Computed values

## aqueous reaction of H3PO4 plus H3O⁺ with Si(OH)3-OB(OH)2 (a cluster representing borosilicate glass) that breaks the Si-O bond, extra explicit H2O: 3, etchant: 1 mol/L, preassociated, mechanism: associative
ωB97M-V/C-PCM//B3LYP-D4 results
remark: this method missed its lab check
Gibbs energy barrier at 25 °C (largest rise from the reactants or any minimum reached first): 79.1 kJ/mol
log10 of the Eyring rate per bond in s⁻¹ (25 °C, 1 mol/L of preassociated etchant): -1.1

## scission by aqueous HF2⁻ of the Zr–N bond in a ZrF3-NHZr(OH)3 cluster modeling the oxidized surface of zirconium nitride, 3 extra explicit H2O, [etchant] = 1 M, incoming ligand coordinates to the metal first
r2SCAN-D4/SMD//B3LYP-D4 results
remark: this method missed its lab check; the metal has fewer neighbors than in many solids, so may react far more easily than its film; the metal may hold too few waters; ωB97M-V's barriers on metals are below measured ones; forms with a further bridge, which can be much lower, were left out
Gibbs energy barrier at 25 °C (largest rise from the reactants or any minimum reached first): 58.0 kJ/mol
log10 of the Eyring rate per bond in s⁻¹ (25 °C, 1 mol/L of etchant): 2.6

## wet-chemical Si-H bond oxidation by aqueous H2O2 in a Si(GeH3)3-H cluster representing SiGe, explicit solvation by 3 further H2O, 1 mol/L etchant, a pathway other than the lowest identified, oxidation proceeding in one step
ωB97M-V/C-PCM//B3LYP-D4 results
remark: this method missed its lab check
Gibbs energy barrier at 25 °C (largest rise from the reactants or any minimum reached first): 159.9 kJ/mol

## the aqueous cleavage of the Ti-O bond of Ti(OH)3-OTi(OH)3 (a cluster model of TiO2) by HF, no further explicit waters, etchant at 1 mol/L, a path on which the metal first binds the new group
ωB97M-V/SMD//B3LYP-D4 results
remark: this method missed its lab check; the metal has fewer neighbors than in many solids, so may react far more easily than its film; the metal may hold too few waters; ωB97M-V's barriers on metals are below measured ones; forms with a further bridge, which can be much lower, were left out
Gibbs energy barrier at 25 °C (largest rise from the reactants or any minimum reached first): 70.4 kJ/mol
log10 of the Eyring rate per bond in s⁻¹ (25 °C, 1 mol/L of etchant): 0.5

## wet-etch step in which aqueous F⁻ breaks the Zr-O bond of the ZrO2 cluster model Zr(OH)3-OZr(OH)3, 3 extra explicit H2O, [etchant] = 1 M, incoming ligand coordinates to the metal first
r2SCAN-D4/SMD//B3LYP-D4 results
remark: this method missed its lab check; the metal has fewer neighbors than in many solids, so may react far more easily than its film; the metal may hold too few waters; ωB97M-V's barriers on metals are below measured ones; forms with a further bridge, which can be much lower, were left out
Gibbs energy barrier at 25 °C (largest rise from the reactants or any minimum reached first): 46.4 kJ/mol
log10 of the Eyring rate per bond in s⁻¹ (25 °C, 1 mol/L of etchant): 4.7

## aqueous oxidation of the Si-C bond in SiF3-CH2SiH3, a cluster model of SiC or SiCO, by the HO2⁻ anion, multistep oxidation in 1 M etchant with 3 extra explicit solvent waters
r2SCAN-D4/SMD//B3LYP-D4 results
remark: this method missed its lab check
Gibbs energy barrier at 25 °C (largest rise from the reactants or any minimum reached first, even off the path): 86.4 kJ/mol
log10 of the Eyring rate per bond in s⁻¹ (25 °C, 1 mol/L of etchant): -2.3

## oxidation of the Si-H bond of Si(SiH3)2(OH)-H by peracetic acid in HF-containing aqueous solution, Si(SiH3)2(OH)-H modelling Si, 3 more H2O in the explicit shell, preassociated etchant at 1 mol/L, alternative to the lowest route, oxidation in one elementary step
PBE0-D3(BJ)/SMD//B3LYP-D4 results
remark: this method missed its lab check
Gibbs energy barrier at 25 °C (largest rise from the reactants or any minimum reached first): 98.7 kJ/mol

## In silicate In-O scission by H2O2(aq) (cluster model In(OH)2(H2O)-OSi(OH)3, no O-O scission), 3 extra explicit H2O, [etchant] = 1 M, incoming ligand coordinates to the metal first
PBE0-D3(BJ)/SMD//B3LYP-D4 results
remark: this method missed its lab check; a structure keeps a stray imaginary mode; the metal has fewer neighbors than in many solids, so may react far more easily than its film; the metal may hold too few waters; ωB97M-V's barriers on metals are below measured ones; forms with a further bridge, which can be much lower, were left out
Gibbs energy barrier at 25 °C (largest rise from the reactants or any minimum reached first): 37.8 kJ/mol
log10 of the Eyring rate per bond in s⁻¹ (25 °C, 1 mol/L of etchant): 6.2

## cleavage of the Si–H bond in Si(SiH3)3-H (Si cluster model) by aqueous OH⁻, associative pathway, 2 additional explicit waters, etchant concentration 1 mol/L
DLPNO-CCSD(T)/CBS//B3LYP-D4 plus ωB97M-V/SMD solvation results
remark: this method missed its lab check
Gibbs energy barrier at 25 °C (largest rise from the reactants or any minimum reached first): 75.6 kJ/mol
log10 of the Eyring rate per bond in s⁻¹ (25 °C, 1 mol/L of etchant): -0.4

## cleavage of the Si–N bond of the silicon nitride cluster model SiF3-NHSiH3 by H3PO4 in aqueous solution, extra explicit waters: 6, etchant: 1 M, mechanism: associative, path: alternative to the lowest found
r2SCAN-D4/SMD//B3LYP-D4 results
remark: this method missed its lab check; rough, as a constrained structure stands in for a saddle; ωB97M-V's Si-N barriers are far below those from measured etch rates
Gibbs energy barrier at 25 °C (largest rise from the reactants or any minimum reached first): 42.2 kJ/mol

## cleavage of the Ta–O bond by aqueous OH⁻ in the TaO(OH)2-OTaO(OH)2 cluster model of Ta2O5, extra explicit H2O: 2, etchant: 1 mol/L, reaction type: hydrolysis
LC-ωPBE-D3(BJ)/SMD//B3LYP-D4 results
remark: this method missed its lab check; rough, as its top isn't a saddle; the metal has fewer neighbors than in many solids, so may react far more easily than its film; the metal may hold too few waters; ωB97M-V's barriers on metals are below measured ones; forms with a further bridge, which can be much lower, were left out
Gibbs energy barrier at 25 °C (largest rise from the reactants or any minimum reached first): 47.9 kJ/mol
log10 of the Eyring rate per bond in s⁻¹ (25 °C, 1 mol/L of etchant): 4.4

## SnF3-NHSn(OH)3 + HF/H3O⁺ reaction (aq, Sn–N cleavage, cluster model of oxidized Sn nitride surface), via initial addition of the incoming ligand to the metal, 1 M etchant as a preformed complex, 3 added explicit waters
ωB97M-V/C-PCM//B3LYP-D4 results
remark: this method missed its lab check; the metal has fewer neighbors than in many solids, so may react far more easily than its film; the metal may hold too few waters; ωB97M-V's barriers on metals are below measured ones; forms with a further bridge, which can be much lower, were left out
Gibbs energy barrier at 25 °C (largest rise from the reactants or any minimum reached first): 74.0 kJ/mol
log10 of the Eyring rate per bond in s⁻¹ (25 °C, 1 mol/L of preassociated etchant): -0.2